DFT results

| crystal | symmetry | theory | volume [A^3/atom] |
|---|---|---|---|
| Al2Hf6Ni | P-62m | PBEsol | 19.0 |
| Li2S3Si | Cmc21 | r2SCAN+D3(BJ)-ATM | 19.2 |
| Mn2Fe2HfZrSi4 | C222 | PET-OMat-S (machine-learned potential) | 14.1 |
| TaNi5 | C2/m | MACE-MPA-0 (machine-learned potential) | 12.0 |